Q: What does r2SCAN+rVV10 give for the reaction O-Sn(NMe2)2(OH)* + H2O → O-Sn(NMe2)(OH)2* + HNMe2 (co-reactant's ligand exchange; following O-H* + Sn(NMe2)4 → O-Sn(NMe2)3* + HNMe2 and then O-Sn(NMe2)3* + H2O → O-Sn(NMe2)2(OH)* + HNMe2; the grafted Sn is bonded to one O of the surface) on SiO$_2$(101) (α-cristobalite, 4.9 single silanols/nm²) (cell area 1.63 nm²)?
A: The E$_{HOMO}$ (slab, vs. vacuum, before reaction) is -5.57 eV, the E$_{LUMO}$ of the slab vs. vacuum (before the step) is -2.01 eV and the outward dipole moment of the cell at the transition state relative to the unreacted surface is 0.11 e Å.